Calculated properties

With DFT-r2SCAN, we obtain for (V_O + H) near the interface of β-Ga2O3(-201) with overlying amorphous Al2O3 (0.7 Å into the amorphous Al2O3 from interface 2) (remark: one site in one model; a lower structure may be missing; the passivant doesn't stay bonded at the defect; binding against interstitial H probably comes from the glass's unlike sites, not an attraction; its depth differs with its charge; not checked against measurements) a binding energy (positive if bound) relative to interstitial H 4.3 Å into the β-Ga2O3 (Fermi level at mid-gap of β-Ga2O3) of 1.10 eV.